[r2SCAN] NbWCN [P3m1], +2.25% biaxial strain in the (0001) plane, other dimensions held: electronic density of states near the Fermi level (within about 0.2 eV) = 0.123 states/eV per atom
[MACE-MPA-0 (machine-learned potential)] BiIn3O6 [R3], -1.2% biaxial strain in the (11-20) plane: strain energy = 2.333 meV/atom, average in-plane normal stress (+ tensile, − compressive) = -2.231 GPa